First-principles data

Crystal  Space group  System  Theory  Remark  Result
first transition state for NH3-assisted hydrolysis of the Si–O bond in Si(OSiH3)3-OH (SiO2 cluster model) in aqueous solution  -  3 further explicit waters, etchant at 1 mol/L, associative path; at this point: Si-O forms  B3LYP-D4/C-PCM  -  internuclear distance of the scissile Si–O bond to the leaving group 1.632 angstrom; absolute value of the imaginary frequency 105 cm^-1; bond-forming Si–O distance 2.222 angstrom; angle between the forming bond and the leaving-group bond 86 deg
amorphous indium gallium zinc oxide with an atomic ratio of In:Ga:Zn = 2:1:2  -  O atom (bonded to 3 In and 1 Ga at 1.89 to 2.35 Å), pristine, quenched model 5  r2SCAN with semicore states  such values missed their lab check; a learned potential made the glass  electric quadrupole coupling constant C_Q of the O-17 nucleus 2.95 MHz
reaction Cu(P(CH3)3)(Cp)* → Cu(P(CH3)3)* + (Cp)* on Al-terminated θ-CuAl2(001) precovered with 6.6 CH3 per nm²  -  lateral cell area: 1.83 nm²  harmonic transition-state theory on rev-vdW-DF2  this method missed its lab check on clean surfaces' barriers; the surface itself rearranges; the saddle has no imaginary mode on a rigid slab; the layer rearranges into a higher form than its reference, and a lower one may exist; may be too fast, as any rise to the separated fragments isn't counted  log₁₀ of the forward rate constant k_f (s⁻¹) at 200 °C 5.3; log₁₀ of the forward rate constant k_f (s⁻¹) at 300 °C 6.2; log₁₀ of the forward rate constant k_f (s⁻¹) at 400 °C 6.8
monoclinic O2Zr  P2_1/c, No. 14  Ir_Zr center, charge +1, spin 1, about C1 symmetry, nucleus: Zr with 7 O at 2.02 to 2.37 Å, 3.43 Å from the atom with the most spin  hybrid DFT (HSE06)  hardly checked against measurements for such a metal; the ground state is unsure; the isotropic part lacks core polarization  anisotropic component (A∥ − A_iso)/2 of the ⁹¹Zr hyperfine tensor -0.75 MHz
Zr–N bond scission by HCl(aq) in the ZrF3-NHZr(OH)3 cluster model of an oxidized Zr nitride surface  -  extra explicit H2O: 3, etchant: 1 mol/L, preassociated, pathway: metal binds incoming ligand first  ωB97M-V/C-PCM//B3LYP-D4  this method missed its lab check; includes the metal's uptake of water; the metal may hold too few waters; forms with a further bridge, which can be much lower, were left out  ΔG of TS1 for Zr-Cl bond formation at 25 °C with respect to the separate reactants -195.5 kJ/mol
CaF2  Fm-3m, No. 225  diffusion of the Ti_Ca-Vac_Ca complex, path: the lowest for long-range travel, charge 0  DFT (r2SCAN)  a rival form or path lies close; not checked against measurements  activation energy for migration under hydrostatic strain, volume change -1.5% 1.801 eV; activation energy for migration under hydrostatic strain, volume change +1.5% 1.678 eV; diffusion barrier with -2% equibiaxial strain applied in the (001) plane (most favourable orientation) 1.705 eV; diffusion barrier with +2% equibiaxial strain applied in the (001) plane (most favourable orientation) 1.563 eV; minimum hopping barrier among orientations at ε = -1% under uniaxial stress σ ∥ [110] 1.685 eV; minimum hopping barrier among orientations at ε = +1% under uniaxial stress σ ∥ [110] 1.686 eV
AlCTi2  P6_3/mmc, No. 194  W_i center  PBEsol on r2SCAN geometries  not checked against measurements; a lower, disordered structure isn't counted; it pushes an atom of Ti off its site  dissolution energy of W, referenced to bulk W 2.58 eV
a-Si:H (10% H, H12Si108 cell)  -  reaction Si-H + HBr → Si-Br + H2 of one molecule with one Si-H bond, at a 1.5 Å bond chosen as representative, where the Si under attack has one H neighbor at 1.50 Å and three Si at 2.33, 2.35 and 2.48 Å, and the leaving H is bound to 1 Si  rev-vdW-DF2 on r2SCAN+rVV10 geometries  not checked against measurements; a learned potential made the glass; some cells of the glass have a lower form  E(pre-reaction complex) − E(empty glass) − E(free molecule) 1.05 eV
polar Pca2₁ phase of Hf0.5Zr0.5O2 with 3.12 cat.% Mg and 3.12 cat.% W  -  zero pressure, single Hf15Zr15MgWO64 SQS realization, uniform (no nucleation or domain walls) switching through the tetragonal phase  DFT (LDA)  the same calculation in r2SCAN+rVV10 missed its lab check; the tetragonal structure is no minimum here, so the path may pass by others; real films switch at far lower fields  E_c (intrinsic, max. path slope, forward) 13.0 MV/cm; backward-switching intrinsic E_c, from the steepest gradient of the energy–polarization path 12.8 MV/cm
the reaction Ir(cyclo[C(CH2)CHCHCHCH])(chd)* → Ir(chd)* + cyclo[C(CH2)CHCHCHCH]* on Ir(100)  -  chd: 1,3-cyclohexadiene  r2SCAN+rVV10//rev-vdW-DF2  this method puts whole depositions too far uphill; an adsorbate's ring lies on the surface, and has nearly left its metal  ΔE_r (each adsorbed species calculated separately) -0.16 eV
clean (10-10) facet of AlN  -  ordered monolayer of the phosphonic acid C11H25O4P (R-PO(OH)2 → RPO3H* + H*, R = 11-hydroxyundecyl, H* on a surface anion)  rev-vdW-DF2  not checked against measurements; a small difference, which magnifies errors; at one density or more, protons moved, so the layer isn't quite the equation's product  differential reaction energy per molecule from 2.59 to 3.24 molecules/nm² (negative = favorable) -7.4 eV
RuTi  Pm-3m  Ta migration by the vacancy mechanism, starting from Ta on Ru's site and a vacancy of Ru, whose lowest pair has Ta moved to Ti's site  PBEsol on r2SCAN geometries  not checked against measurements; the host rearranges differently round the pair and the lone vacancy  binding energy of the solute–vacancy pair (positive values mean binding) -0.45 eV
NiSi2  Fm-3m, No. 225  migration of the tantalum interstitial  PBEsol on r2SCAN geometries  not checked against measurements; a lower path may be missing  3D migration barrier 5.12 eV; formation energy of the highest transition state for Ta migration, referenced to bulk Ta 5.49 eV
gas-phase abstraction NbH3Cp2 + O → NbH2Cp2 + OH  -  -  ωB97M-V//ωB97X-D3(BJ)  this method missed its lab check on transition metals' reaction enthalpies  enthalpy change from reactants to products at 298 K -180.9 kJ/mol; reaction free energy ΔG at 100 °C and 1 bar -192.6 kJ/mol; reaction free energy ΔG at 200 °C and 1 bar -195.7 kJ/mol; reaction free energy ΔG at 300 °C and 1 bar -198.7 kJ/mol; reaction free energy ΔG at 400 °C and 1 bar -201.6 kJ/mol
4H-CSi  P6_3mc, No. 186  Ru_Si center, 4H polytype, charge -1, spin 1/2, on the hexagonal site of Si, about Cs symmetry, nucleus: Si with 4 C at 1.87 to 1.90 Å, 3.09 Å from the atom with the most spin, mean of 2 alike  r2SCAN on HSE06 geometries  -  net unpaired spin inside the atomic Voronoi polyhedron 0.008 electrons
N2O adsorption complex on clean Ni(111)  -  adsorbed without dissociation, 1.20/nm²  vdW-DF2  at best metastable, as a reacted form is lower in r2SCAN+rVV10  length of the shortest adsorbate-to-surface N-Ni bond 1.97 angstrom